First-principles data

With r2SCAN+D3(BJ), we obtain for WHfSe2Te2 [P-6m2] (+2% uniaxial strain along [11-20], other dimensions held) a density of states within about 0.2 eV of the Fermi level of 0.239 states/eV per atom, an energy relative to the unstrained cell of 3.063 meV/atom and a uniaxial stress, positive in tension of 1.667 GPa.
Calculations on Cr2PBr2I [Pmm2] (+4.5% shear strain between [100] and [001]) with r2SCAN+rVV10 yield a density of states within about 0.2 eV of the Fermi level of 0.263 states/eV per atom, a spin polarisation near the Fermi level of 100 % and a largest spin moment on one atom of 3.419 μB.
With GFN1-xTB (tight binding), we obtain for InGa3P4 [R3m] a volume of 23.2 Å³/atom.
Calculations on GaAl2Sb3 [P3m1] (-1.2% uniaxial strain along [0001]) with PET-OMAD-S (machine-learned potential) yield a lowest optical phonon at the zone centre (negative if imaginary) of 42.11 cm⁻¹.
Calculations on Ga5AlN6 [P3m1] (-0.5% uniaxial strain along [11-20]) with PBE0@PBE yield a computed smallest direct gap of 4.134 eV.
Calculations on NaScSi2O6 [C2/c] with DFT (PBE) yield a computed smallest direct gap of 5.132 eV.
With MACE-MPA-0 (machine-learned potential), we obtain for ordered ScIn1.5Ga1.5O6 [R3] a formation energy of -2.27 eV/atom.
With SevenNet-0+D3(BJ) (machine-learned potential), we obtain for GaAl2PAs2 [P3m1] a volume of 21.9 Å³/atom.